Q: What does HSE06-D3(BJ)//r2SCAN+rVV10 give for the reaction O-Co(C5H5)* + H2O2 → O-Co(OOH)* + CpH (co-reactant's ligand exchange; following O-H* + CoCp2 → O-Co(C5H5)* + CpH; the grafted Co is bonded to one O and one OH of the surface) on SiO₂(101) surface (α-cristobalite) bearing 4.9 OH/nm² as single silanols (1.63 nm² cell) (remark: not checked against measurements; the reference surface isn't in its lowest form; the reference surface relaxed to a lower form; the surface rearranged as it relaxed)?
A: The E_ads before reaction (negative = bound) is -0.50 eV, the E_rxn (separated products vs. separated reactants) is 0.48 eV, the reaction energy excluding product desorption (separated reactants to adsorbed products) is -0.35 eV and the desorption energy of the gaseous product is 0.83 eV.